Task: estimate the HSE06 + SOC result for ordered CuIn0.5Ga0.5TeSe in C2, no. 5.
Answer: thermoelectric power of the undoped crystal along its lowest-resistivity direction at 600 K -362 μV K⁻¹, thermoelectric power of the undoped crystal along its lowest-resistivity direction at 900 K -261 μV K⁻¹, 600 K undoped thermopower along the axis of second-highest σ -548 μV K⁻¹, 900 K undoped thermopower along the axis of second-highest σ -358 μV K⁻¹, intrinsic S at T = 600 K along the principal axis with the smallest σ -482 μV K⁻¹ and intrinsic S at T = 900 K along the principal axis with the smallest σ -318 μV K⁻¹